Computed values

HSE12 gives SrAgO2 (Cmmm) (remark: doubtful) a calculated smallest direct gap of 0.787 eV.

HSE06 predicts that In3GaSeS3 (Pm) ((001) plane strained biaxially by -1%) has a calculated smallest direct gap of 2.554 eV, an energy relative to the unstrained cell of 0.670 meV/atom and a mean in-plane stress, positive in tension of -0.429 GPa.

HSE06 gives Mg2CuAlSe4 (I-42m) a calculated smallest direct gap of 2.717 eV.

LDA gives CaCu2O4 (I41/a) a calculated smallest direct gap of 0.662 eV.

HSE06 gives K3RbCdAs2 (R3m) a calculated smallest direct gap of 1.324 eV.

HSE12s gives RhPSe (P213) (at 10 GPa) a calculated smallest direct gap of 2.317 eV.

HSE06 predicts that HfGeO4 (I41/amd) has a calculated smallest direct gap of 6.236 eV.

HSE06 gives Al2Se3 (Imm2) a calculated smallest direct gap of 2.498 eV. Measurements on Al2Se3 (wurtzite, P63mc) find a band gap of 3.1 eV (298 K).

LDA predicts that ZnScGaSe3Te (P1) (on the lattice of ZnAlGaSe3Te) has a calculated smallest direct gap of 1.532 eV.

DD-r2SCANH+SOC gives LiSn2Br5 (P1) a calculated smallest direct gap of 3.069 eV.

PBEsol predicts that Ga4P2AsSb (P-42m) has a calculated smallest direct gap of 0.228 eV.

HSE06 gives ZnGaAlSe3Te (P1) a calculated smallest direct gap of 2.572 eV.

DD-r2SCANH gives NaSr2AcTe2Se2 (P2/m) (+3% strain applied along the [010] axis) a calculated smallest direct gap of 2.640 eV.

HSE06 gives MgLa2SiO6 (I4/m) ((001) plane strained biaxially by -2.4%) a calculated smallest direct gap of 4.837 eV, an energy relative to the unstrained cell of 15.79 meV/atom and a mean in-plane stress, positive in tension of -9.834 GPa.

r2SCAN gives Al2SiS (I-42d) a calculated smallest direct gap of 1.813 eV.

HISS gives chalcopyrite MgGeAs2 a calculated smallest direct gap of 2.003 eV.

evGW@r2SCAN predicts that NaAgCdGeSe4 (I-4) (-0.5% strain applied along the [100] axis) has a calculated smallest direct gap of 2.217 eV.

r2SCAN predicts that InAl3As2Sb2 (R3m) has a calculated smallest direct gap of 0.824 eV.

HSE06 gives RaMgSbH (P3m1) a calculated smallest direct gap of 2.657 eV.

HSEsol predicts that double perovskite Cs2AgScBr6 has a calculated smallest direct gap of 4.250 eV.

HSE06 predicts that Sc2Se3 (C2/c) has a calculated smallest direct gap of 1.617 eV. When Sc2Se3 (Fddd) is measured, the band gap is 2.13 eV.

HSEsol gives Zr2TiS3Se3 (R3) a calculated smallest direct gap of 1.453 eV.

HSE06+D3 gives ZrAs2O6F2 (P-3m1) a calculated smallest direct gap of 5.874 eV.

rVV10+SOC gives SrAsH (P21/m) ((010) plane strained biaxially by +1.6%) a calculated smallest direct gap of 0.595 eV.